When the reaction Si-O + HBr → Si-Br + H-O of one molecule with one Si-O bond in low-k organosilicate glass (SiCOH) with a 2:3 CH3:Si ratio (Si27C18O45H54 supercell) (scission of one 1.63 Å bond chosen for its low-lying transition state, with 3 O and 1 C around the attacked silicon and 2 Si subtending 140° at the leaving oxygen) is calculated with rev-vdW-DF2 on r²SCAN+rVV10 geometries (remark: not checked against measurements; the glass is a bond-switching model), the energy of the unreacted molecule adjacent to the bond vs. the isolated molecule and guest-free glass is -0.33 eV. We ran r²SCAN on r²SCAN+rVV10 geometries on the reaction Al-O + H2O → Al-OH + H-O of one molecule with one Al-O bond in amorphous Al3O3N (at one 1.85 Å bond picked for a low transition state, with the attacked Al bonded to 4 O and 1 N, and the leaving O to 3 Al at angles of 132° and 139° to the bond) (remark: not checked against measurements; a learned potential made the glass; other bonds change too; the search is unsure in glasses with a metal) and found that its energy of the unreacted molecule adjacent to the bond vs. the isolated molecule and guest-free glass is 0.09 eV. When the reaction Si-CH3 + NH3 → Si-NH2 + CH4 of one molecule with one Si-CH3 bond in a-SiC:H (42 at.% H, Si40C44H60) (at one 1.87 Å bond picked for a low transition state, with the attacked Si bonded to 1 H and 3 C, and the leaving C to 3 H and 1 Si at angles of 107°, 112° and 114° to the bond) is calculated with PBE0-D3(BJ) on r²SCAN+rVV10 geometries (remark: not checked against measurements; the glass is a bond-switching model), the energy of the unreacted molecule adjacent to the bond vs. the isolated molecule and guest-free glass is -0.07 eV. We ran rev-vdW-DF2 on r²SCAN+rVV10 geometries on the reaction Si-O + HCl → Si-Cl + H-O of one molecule with one Si-O bond in organosilicate glass (SiCOH) with CH2 as a quarter of its bridges (modelled as Si32C16O48H32) (at one 1.63 Å bond picked for a low transition state, with the attacked Si bonded to 3 O and 1 C, and the leaving O to 2 Si at an angle of 130° to the bond) (remark: not checked against measurements; the glass is a bond-switching model) and found that its energy of the unreacted molecule adjacent to the bond vs. the isolated molecule and guest-free glass is -0.48 eV. We ran r²SCAN+rVV10 on the reaction Si-H + HF → Si-F + H2 of one molecule with one Si-H bond in hydrogenated amorphous silicon carbonitride (SiCN:H) with 39% H (modelled as Si36N22C28H54) (at one 1.49 Å bond picked as typical, with the attacked Si bonded to 1 H and 3 C, and the leaving H to 1 Si) (remark: not checked against measurements; the glass is a bond-switching model) and found that its energy of the unreacted molecule adjacent to the bond vs. the isolated molecule and guest-free glass is -0.43 eV. We ran r²SCAN on r²SCAN+rVV10 geometries on the reaction In-O + H2O → In-OH + H-O of one molecule with one In-O bond in amorphous phase of InGaZnO4 (at one 2.09 Å bond picked as typical, with the attacked In bonded to 5 O, and the leaving O to 1 Ga, 1 Zn and 1 In at angles of 102° and 137° to the bond) (remark: not checked against measurements; a learned potential made the glass; other bonds change too; the search is unsure in glasses with a metal) and found that its energy of the unreacted molecule adjacent to the bond vs. the isolated molecule and guest-free glass is -0.10 eV. When the reaction Si-O + H2 → Si-H + H-O of one molecule with one Si-O bond in carbon-doped oxide (SiCOH) with one CH3 per Si (amorphous Si22C22O33H66 model) (representative scissile bond of 1.63 Å, attacked Si center bearing 3 O and 1 C, departing O 2-fold coordinated by Si with a bond angle of 148°) is calculated with r²SCAN+rVV10 (remark: not checked against measurements; the glass is a bond-switching model), the energy of the unreacted molecule adjacent to the bond vs. the isolated molecule and guest-free glass is 0.02 eV. When the reaction Ta-O + NH3 → Ta-NH2 + H-O of one molecule with one Ta-O bond in amorphous phase of Ta2O5 (for one 1.92 Å Ta–O bond selected for low product energy, attacked Ta coordinated by 5 O, leaving O by 2 Ta, Ta–O–Ta angle 153°) is calculated with rev-vdW-DF2 on r²SCAN+rVV10 geometries (remark: not checked against measurements; a learned potential made the glass; the search is unsure in glasses with a metal), the energy of the unreacted molecule adjacent to the bond vs. the isolated molecule and guest-free glass is -0.58 eV. When the reaction Si-O + H2 → Si-H + H-O of one molecule with one Si-O bond in non-crystalline SiOCN with 11 atom % H (represented by Si40O40N18C10H14) (representative scissile bond of 1.62 Å, attacked Si center bearing 3 O and 1 N, departing O 2-fold coordinated by Si with a bond angle of 120°) is calculated with rev-vdW-DF2 on r²SCAN+rVV10 geometries (remark: not checked against measurements; the glass is a bond-switching model), the energy of the unreacted molecule adjacent to the bond vs. the isolated molecule and guest-free glass is -0.10 eV. When the reaction Si-N + NH3 → Si-NH2 + H-N of one molecule with one Si-N bond in non-crystalline SiBCN with 8 atom % H (represented by Si28B24N54C8H10) (for one representative 1.75 Å Si–N bond, attacked Si coordinated by 4 N, leaving N by 3 Si, at 99° and 125° to the breaking bond) is calculated with r²SCAN+rVV10 (remark: not checked against measurements; the glass is a bond-switching model; this glass's gap and easiest reactions may be those of defects), the energy of the unreacted molecule adjacent to the bond vs. the isolated molecule and guest-free glass is -0.65 eV. We ran r²SCAN+rVV10 on the reaction Si-O + H2O → Si-OH + H-O of one molecule with one Si-O bond in amorphous phase of Na2Si2O5 (one representative 1.58 Å bond forming angles of 92°, 108° and 132° at O, with 4 O ligands on the attacked Si and 1 Si and 3 Na on the leaving O) (remark: not checked against measurements; a learned potential made the glass; other bonds change too; the search is unsure in glasses with a metal) and found that its energy of the unreacted molecule adjacent to the bond vs. the isolated molecule and guest-free glass is 0.10 eV. We ran rev-vdW-DF2 on r²SCAN+rVV10 geometries on the reaction Si-O + H2O → Si-OH + H-O of one molecule with one Si-O bond in phosphorus-doped oxide (PSG) with 1 P per 8 Si (Si32P4O74 cell) (local geometry of one site selected for a low transition state: Si–O 1.63 Å, Si–O–Si 126°, 4 O nearest neighbours at the attacked Si, 2 Si at the leaving O) (remark: not checked against measurements; the glass is a bond-switching model) and found that its energy of the unreacted molecule adjacent to the bond vs. the isolated molecule and guest-free glass is -0.30 eV. We ran PBE0-D3(BJ) on r²SCAN+rVV10 geometries on the reaction Si-H + HF → Si-F + H2 of one molecule with one Si-H bond in a-Si:H with 10 at.% H (H12Si108 model) (cleaving one typical 1.5 Å bond, attacked Si center with r_Si–H = 1.50 Å and r_Si–Si = 2.35/2.36/2.36 Å, leaving H coordinated by 1 Si) (remark: not checked against measurements; a learned potential made the glass; some cells of the glass have a lower form) and found that its energy of the unreacted molecule adjacent to the bond vs. the isolated molecule and guest-free glass is -0.17 eV. We ran r²SCAN on r²SCAN+rVV10 geometries on the reaction Si-O + NH3 → Si-NH2 + H-O of one molecule with one Si-O bond in amorphous SiO2 of ordinary density, built by bond switching (at one 1.63 Å bond picked for a low transition state, with the attacked Si bonded to 4 O, and the leaving O to 2 Si at an angle of 133° to the bond) (remark: not checked against measurements; the glass is a bond-switching model; other bonds change too) and found that its energy of the unreacted molecule adjacent to the bond vs. the isolated molecule and guest-free glass is -0.35 eV. When the reaction Si-H + H2 → Si-H + H2 of one molecule with one Si-H bond in hydrogenated amorphous silicon nitride (a-SiN:H, 20 at.% H, Si44N62H26 supercell) (one site selected as typical, initial bond length 1.47 Å, attacked Si linked to 1 H and 3 N, leaving-group H to 1 Si) is calculated with r²SCAN+rVV10 (remark: not checked against measurements; the glass is a bond-switching model), the energy of the unreacted molecule adjacent to the bond vs. the isolated molecule and guest-free glass is -0.04 eV. We ran r²SCAN+rVV10 on the reaction Si-O + HF → Si-F + H-O of one molecule with one Si-O bond in amorphous phase of Si2N2O (representative scissile bond of 1.64 Å, attacked Si center bearing 1 O and 3 N, departing O 2-fold coordinated by Si with a bond angle of 114°) (remark: not checked against measurements; a learned potential made the glass) and found that its energy of the unreacted molecule adjacent to the bond vs. the isolated molecule and guest-free glass is -0.11 eV. We ran rev-vdW-DF2 on r²SCAN+rVV10 geometries on the reaction Al-N + NH3 → Al-NH2 + H-N of one molecule with one Al-N bond in amorphous phase of AlN (at one representative 1.9 Å Al–N bond, attacked Al coordinated by 4 N, leaving N by 4 Al at 112°, 116° and 121° to that bond) (remark: not checked against measurements; a learned potential made the glass; other bonds change too; the search is unsure in glasses with a metal) and found that its energy of the unreacted molecule adjacent to the bond vs. the isolated molecule and guest-free glass is 4.04 eV. When the reaction Si-O + HF → Si-F + H-O of one molecule with one Si-O bond in amorphous fluorinated silicon oxide (SiOF) with 7 at.% fluorine (simulation cell Si36F8O68) (at a typical Si–O–Si linkage of 142°, breaking bond 1.62 Å, target Si bonded to 4 O, leaving O to 2 Si) is calculated with rev-vdW-DF2 on r²SCAN+rVV10 geometries (remark: not checked against measurements; the glass is a bond-switching model), the energy of the unreacted molecule adjacent to the bond vs. the isolated molecule and guest-free glass is -0.44 eV. When the reaction Si-O + HF → Si-F + H-O of one molecule with one Si-O bond in organosilicate glass (SiCOH) with one methyl group to three Si (modelled as Si30C10O55H30) (at one 1.6 Å bond picked as typical, with the attacked Si bonded to 4 O, and the leaving O to 2 Si at an angle of 164° to the bond) is calculated with rev-vdW-DF2 on r²SCAN+rVV10 geometries (remark: not checked against measurements; the glass is a bond-switching model), the energy of the unreacted molecule adjacent to the bond vs. the isolated molecule and guest-free glass is -0.39 eV. We ran r²SCAN+rVV10 on the reaction P=O + H2O → P(OH)-OH of one molecule with one P=O bond in amorphous Si28B6P4O75 (BPSG, 3 B : 2 P : 14 Si) (at one 1.45 Å bond chosen for a low-energy saddle point, where the P under attack has 4 O neighbours and the O of the double bond has 1 P) (remark: not checked against measurements; the glass is a bond-switching model; other bonds change too) and found that its energy of the unreacted molecule adjacent to the bond vs. the isolated molecule and guest-free glass is -0.07 eV. When the reaction C=C + H2O → C(OH)-CH of one molecule with one C=C bond in a-C:H with a hydrogen content of 36 at.% (simulation cell C96H54) (at one 1.37 Å bond picked for a low product, with the attacked C bonded to 1 H and 2 C, and the double bond's other C to 3 C at angles of 108° and 127° to the bond) is calculated with r²SCAN on r²SCAN+rVV10 geometries (remark: not checked against measurements; the glass is a bond-switching model), the energy of the unreacted molecule adjacent to the bond vs. the isolated molecule and guest-free glass is -0.20 eV. We ran r²SCAN on r²SCAN+rVV10 geometries on the reaction Si-O + HF → Si-F + H-O of one molecule with one Si-O bond in amorphous SiOₓ with x = 1.75 (modelled as Si40O70) (at one 1.62 Å bond picked as typical, with the attacked Si bonded to 4 O, and the leaving O to 2 Si at an angle of 125° to the bond) (remark: not checked against measurements; the glass is a bond-switching model) and found that its energy of the unreacted molecule adjacent to the bond vs. the isolated molecule and guest-free glass is -0.34 eV. When the reaction Si-N + HF → Si-F + H-N of one molecule with one Si-N bond in Si52N56H16 model of Si-rich a-SiN:H with 13% hydrogen content (N bound to 3 Si is displaced from Si with 1 H and 3 N ligands, at a single representative 1.71 Å bond forming Si–N–Si angles of 115° and 118°) is calculated with PBE0-D3(BJ) on r²SCAN+rVV10 geometries (remark: not checked against measurements; the glass is a bond-switching model), the energy of the unreacted molecule adjacent to the bond vs. the isolated molecule and guest-free glass is 0.02 eV. We ran r²SCAN on r²SCAN+rVV10 geometries on the reaction Hf-O + NH3 → Hf-NH2 + H-O of one molecule with one Hf-O bond in amorphous phase of HfSiO4 (for a single typical 2.07 Å bond, target Hf 6-fold coordinated by O, leaving O attached to 1 Si and 2 Hf at 100° and 141° to the bond) (remark: not checked against measurements; a learned potential made the glass; the search is unsure in glasses with a metal) and found that its energy of the unreacted molecule adjacent to the bond vs. the isolated molecule and guest-free glass is -0.10 eV. When the reaction Si-OH + H2 → Si-H + H2O of one molecule with one Si-OH bond in amorphous SiO2 with one OH group to six Si (modelled as Si36O75H6) (at one 1.6 Å bond picked for a low product, with the attacked Si bonded to 4 O, and the leaving O to 1 H and 1 Si at an angle of 118° to the bond) is calculated with r²SCAN on r²SCAN+rVV10 geometries (remark: not checked against measurements; the glass is a bond-switching model), the energy of the unreacted molecule adjacent to the bond vs. the isolated molecule and guest-free glass is -0.04 eV. We ran PBE0-D3(BJ) on r²SCAN+rVV10 geometries on the reaction In-O + H2O → In-OH + H-O of one molecule with one In-O bond in amorphous phase of In2O3 (at one representative 2.23 Å In–O bond, attacked In coordinated by 6 O, leaving O by 4 In at 101°, 103° and 114° to that bond) (remark: not checked against measurements; a learned potential made the glass; other bonds change too; the search is unsure in glasses with a metal; includes a lasting rearrangement of the glass) and found that its energy of the unreacted molecule adjacent to the bond vs. the isolated molecule and guest-free glass is -0.21 eV. We ran PBE0-D3(BJ) on r²SCAN+rVV10 geometries on the reaction Al-O + H2O → Al-OH + H-O of one molecule with one Al-O bond in amorphous phase of Al2SiO5 (for one 1.92 Å Al–O bond chosen for its low-energy transition state, attacked Al coordinated by 5 O, leaving O by 3 Al, Al–O–Al angles 124° and 127° to that bond) (remark: not checked against measurements; a learned potential made the glass; the search is unsure in glasses with a metal) and found that its energy of the unreacted molecule adjacent to the bond vs. the isolated molecule and guest-free glass is -1.64 eV. When the reaction Sr-O + H2O → Sr-OH + H-O of one molecule with one Sr-O bond in amorphous phase of SrTiO3 (one site picked for a low TS, d(Sr–O) = 2.63 Å, CN(attacked Sr) = 7 O, CN(leaving O) = 1 Ti + 3 Sr, angles to the bond at O = 90°, 118°, 145°) is calculated with r²SCAN+rVV10 (remark: not checked against measurements; a learned potential made the glass; other bonds change too; the search is unsure in glasses with a metal), the energy of the unreacted molecule adjacent to the bond vs. the isolated molecule and guest-free glass is -1.12 eV. We ran r²SCAN on r²SCAN+rVV10 geometries on the reaction Si-Si + NH3 → Si-NH2 + H-Si of one molecule with one Si-Si bond in Si44O66 model of amorphous SiOₓ with x = 1.5 (at one 2.34 Å bond picked as typical, with the attacked Si bonded to 2 O and 2 Si, and the leaving Si to 4 Si at angles of 96°, 97° and 104° to the bond) (remark: not checked against measurements; the glass is a bond-switching model; other bonds change too) and found that its energy of the unreacted molecule adjacent to the bond vs. the isolated molecule and guest-free glass is -0.42 eV. We ran r²SCAN on r²SCAN+rVV10 geometries on the reaction Sc-O + H2O → Sc-OH + H-O of one molecule with one Sc-O bond in amorphous phase of Sc2O3 (for one 2.02 Å Sc–O bond chosen for its low-energy transition state, attacked Sc coordinated by 6 O, leaving O by 3 Sc, Sc–O–Sc angles 98° and 123° to that bond) (remark: not checked against measurements; a learned potential made the glass; other bonds change too; the search is unsure in glasses with a metal) and found that its energy of the unreacted molecule adjacent to the bond vs. the isolated molecule and guest-free glass is 0.08 eV. We ran r²SCAN+rVV10 on the reaction As-As + H2O → As-OH + H-As of one molecule with one As-As bond in amorphous phase of As2Se3 (at one 2.57 Å bond picked for a low transition state and for a low product, with the attacked As bonded to 2 Se and 1 As, and the leaving As to 2 Se and 1 As at angles of 97° and 98° to the bond) (remark: not checked against measurements; a learned potential made the glass) and found that its energy of the unreacted molecule adjacent to the bond vs. the isolated molecule and guest-free glass is -0.36 eV. We ran PBE0-D3(BJ) on r²SCAN+rVV10 geometries on the reaction Si-H + HF → Si-F + H2 of one molecule with one Si-H bond in hydrogenated amorphous silicon carbonitride (SiCN:H) with 21% H (modelled as Si46N32C26H28) (at one 1.49 Å bond picked as typical, with the attacked Si bonded to H at 1.49, N at 1.80, C at 1.88 and C at 1.96 Å, and the leaving H to 1 Si) (remark: not checked against measurements; the glass is a bond-switching model; this glass's gap and easiest reactions may be those of defects) and found that its energy of the unreacted molecule adjacent to the bond vs. the isolated molecule and guest-free glass is -0.50 eV.